Calculated properties

Q: What does optB88-vdW//r2SCAN+rVV10 give for the reaction N-H* + HfCl4 → N-HfCl3* + HCl at a full inhibitor layer of trichloro(propyl)silane (bound by Si(nPr)Cl3 + H* → SiC3H7Cl2* + HCl; 2.6 per nm²), less one molecule per cell, on amorphous Si3N4 with 4.3 NH2 and 4.3 NH per 100 Å² of surface (cell footprint 1.16 nm²) (remark: not checked against measurements; an unconfirmed saddle; its edge-sharing tetrahedra may be unusually reactive; one patch of a glass that a learned potential made; the slab has a lower form)?
A: The ΔETS (vs. separated reactants) is 0.96 eV, the ETS − EIS, with the adsorbed state as initial state (IS) is 1.61 eV and the inhibitor-induced shift in transition-state energy (inhibited minus uninhibited surface, each at its best site) is 2.18 eV.

Q: What does HSE06-D3(BJ)//r2SCAN+rVV10 give for the reaction O-H* + Ir(acac)3 → O-Ir(acac)2* + Hacac (Ir(acac)3 = tris(acetylacetonato)iridium) at a full inhibitor layer of (dimethylamino)trimethylsilane (bound by SiMe3(NMe2) + H* → SiC3H9* + C2H7N; 0.7 per nm²) on SiOCH, modeled as methylated amorphous SiO2 with 2.8 Si-CH3 and 1.4 OH per nm² (cell footprint 1.45 nm²) (remark: not checked against measurements; one patch of a glass that a learned potential made; the slab may have a lower form)?
A: The ΔETS (vs. separated reactants) is 1.32 eV, the ΔEr for forming the adsorbed products from the non-interacting reactants is 0.55 eV and the net reaction energy with reactants and products at infinite separation is 2.31 eV.

Task: estimate the rev-vdW-DF2//r2SCAN+rVV10 result for the reaction Ru(tmm)(CO)3 → C7H5O3Ru* + H* (by C-H scission; Ru(tmm)(CO)3 = tricarbonyl(trimethylenemethane)ruthenium) at a full inhibitor layer of methanesulfonic acid (bound by MeSO3H → CH3SO3* + ½ H2; 5.7 per nm²) on clean Ru(0001) (cell footprint 1.57 nm²) (remark: not checked against measurements; a higher saddle may lie on the way; an inhibitor lifts off the surface, over an unknown barrier; includes a rearrangement of the surface; the inhibitors move aside, over an unknown barrier).
Answer: ΔETS (vs. separated reactants) 2.34 eV, ETS − EIS, with the adsorbed state as initial state (IS) 2.67 eV and inhibitor-induced shift in transition-state energy (inhibited minus uninhibited surface, each at its best site) 5.38 eV

Task: estimate the rev-vdW-DF2//r2SCAN+rVV10 result for the reaction HfCp(NMe2)3 → C11H22HfN3* + H* (by C-H scission; HfCp(NMe2)3 = (cyclopentadienyl)tris(dimethylamido)hafnium) at a full inhibitor layer of butyl(dimethylamino)dimethylsilane (bound by SiMe2(nBu)(NMe2) → SiC8H20N* + ½ H2; 2.0 per nm²), less one molecule per cell, on clean W(110) (cell footprint 1.48 nm²) (remark: not checked against measurements; the top may be a constrained point on the way into the layer).
Answer: ΔETS (vs. separated reactants) -0.55 eV and inhibitor-induced shift in transition-state energy (inhibited minus uninhibited surface, each at its best site) 2.12 eV

Task: estimate the r2SCAN+rVV10 result for the reaction O-H* + Hf(NMe2)4 → O-Hf(NMe2)3* + HNMe2 (Hf(NMe2)4 = tetrakis(dimethylamido)hafnium) at a full inhibitor layer of hexamethyldisilazane (bound by SiMe3(NHSiMe3) + H* → SiC3H9* + SiC3H11N; 2.5 per nm²) on amorphous HfO2 with 6.7 OH/nm² (cell footprint 1.19 nm²) (remark: not checked against measurements; one patch of a glass that a learned potential made; the top may be a constrained point on the way into the layer).
Answer: ΔETS (vs. separated reactants) 0.73 eV, ETS − EIS, with the adsorbed state as initial state (IS) 1.54 eV and inhibitor-induced shift in transition-state energy (inhibited minus uninhibited surface, each at its best site) 2.79 eV

Q: What does ωB97M-V//r2SCAN+rVV10 give for the reaction HBpin → B(pin)* + H* (HBpin = pinacolborane) on amorphous Al2O3 with 7.2 OH/nm² (cell footprint 1.11 nm²) (remark: r2SCAN+rVV10 missed its lab check on barriers; one patch of a glass that a learned potential made; the slab has a lower form)?
A: The ΔETS (vs. separated reactants) is -0.52 eV.